DFT results

Formula	Symmetry	System	Theory	Remark	Result
Cu<sub>2</sub>LiSe<sub>4</sub>Ta	P-42m, tetragonal	chlorine-on-selenium substitution, 1 in every 16 substituted	MACE-MPA-0 (machine-learned potential)	-	substitutional energy -0.3 eV
Mo<sub>6</sub>NbV	P4/mmm, tetragonal	tungsten-on-molybdenum substitution (site 2 of 3), 1 in every 24 substituted	GGA-PBEsol	-	substitutional energy -0.1 eV
NiPt<sub>9</sub>Si<sub>5</sub>	I-4m2, tetragonal	neutral platinum vacancy (site 1 of 5), 30-atom supercell, referenced to the pure elements	PET-OMat-S (machine-learned potential)	-	E<sub>f</sub> 1.3 eV
AsCu<sub>5</sub>Sn	P4/mmm, tetragonal	neutral arsenic vacancy, 28-atom supercell, referenced to the pure elements	GGA-PBEsol	-	E<sub>f</sub> 1.5 eV
At<sub>3</sub>In	C2/m, monoclinic	magnesium-on-indium substitution, 1 in every 8 substituted	optB88-vdW	doubtful: it includes the strain energy of another functional's geometry	substitutional energy -0.6 eV
AlCuGa<sub>4</sub>O<sub>8</sub>	F-43m, cubic	-	HSE	-	density of electronic states g(E) within roughly 0.4 eV on either side of the Fermi level 0.033 states/eV per atom
Al<sub>3</sub>Zn	P4/mmm, tetragonal	(1 1 0) facet, 6.0-Å-thick slab	r²SCAN	-	work function Φ 4.6 eV
As<sub>8</sub>GeHg<sub>4</sub>SiSn<sub>2</sub>	Amm2, orthorhombic	-	r²SCAN	-	calculated energy band gap 0.0 eV
AlPt<sub>2</sub>Y	P6<sub>3</sub>/mmc, hexagonal	(10-10) facet, 11.2-Å-thick slab	vdW-DF-cx	-	work function Φ 3.4 eV
FeMgO<sub>6</sub>Sn<sub>2</sub>	R3, rhombohedral	neutral tin on the iron site, 40-atom supercell	HSEsol	-	net spin magnetization integrated over the cell 12 Bohr magnetons; maximum atom-resolved spin moment 3.553 Bohr magnetons
BaAg2Sb2	P4/nmm	-	GGA-PBEsol	-	elastic tensor component C<sub>33</sub> 80.39 GPa; elastic tensor component C<sub>44</sub> 24.18 GPa; ν<sub>H</sub> 0.354; polycrystalline longitudinal sound velocity 3.390 km/s; aggregate shear-wave velocity V<sub>S</sub> 1.613 km/s; θ<sub>D</sub> from elastic constants 182.1 K
BiPd<sub>8</sub>Pt<sub>2</sub>	C2/m, monoclinic	(1 0 0) facet, 13.8-Å-thick slab	GGA-PBEsol	-	γ<sub>surf</sub> 2.2 J/m²
FePd7	Fm-3m	neutral Fe vacancy, 32-atom cell, Fe-rich	r²SCAN	-	E<sub>f</sub> 1.4 eV
Bi<sub>5</sub>GePt<sub>3</sub>	-	(10-10) thin film, slab thickness of about 11 Å, indexed in the ordered cell, Bi atoms nearest the surface replaced with Sn	HSE	-	work function Φ 4.2 eV
Cu<sub>4</sub>HfY	P4/mmm, tetragonal	-	WC	doubtful: it includes the strain energy of another functional's geometry	heat of formation -0.2 eV atom⁻¹
IrRhSiZn	F-43m, cubic	(1 1 0) facet, 8.4-Å-thick slab	HSEsol	-	density of electronic states g(E) within roughly 0.2 eV on either side of the Fermi level 0.340 states/eV per atom
stannite Cu<sub>2</sub>HgSiTe<sub>4</sub>	-	cadmium-on-mercury substitution, 1 in every 5 substituted	HSE	-	calculated largest spacing between adjacent energy levels near the Fermi level 1.028 eV; calculated E<sub>LUMO</sub> − E<sub>HOMO</sub> 1.028 eV
CdSe<sub>5</sub>Sn<sub>4</sub>	I4/mmm, tetragonal	(1 1 0) facet, 11.8-Å-thick slab	GGA-PBEsol	-	density of electronic states g(E) within roughly 0.2 eV on either side of the Fermi level 0.024 states/eV per atom
NiPt<sub>3</sub>Rh	Cm, monoclinic	-	r²SCAN	-	V/N 14 A^3/atom
Cd<sub>2</sub>Hg<sub>2</sub>STe<sub>3</sub>	R3m, rhombohedral	(11-20) facet, 4.5-Å-thick slab	PBEsol+D3(BJ)	doubtful: it includes the strain energy of another functional's geometry	γ<sub>surf</sub> 0.4 J/m²
LaPdAgSn2	P4/nmm	(100) surface, 6.8 Å film	HISS	doubtful: it includes the strain energy of another functional's geometry	γ<sub>surf</sub> 1.1 J/m²
W4Mo2C3	Cm	neutral Mo-on-W antisite (site 3 of 3), 27-atom cell, from the pure elements	PET-OMAD-S (machine-learned potential)	-	E<sub>f</sub> -0.2 eV
BrCrSe	Pmmn, orthorhombic	-	r2SCAN+rVV10	-	heat of formation -1.0 eV atom⁻¹
Ir<sub>8</sub>Ru	I4/mmm, tetragonal	(1 1 0) facet, 17.2-Å-thick slab	GGA-PBEsol	-	density of electronic states g(E) within roughly 0.2 eV on either side of the Fermi level 0.897 states/eV per atom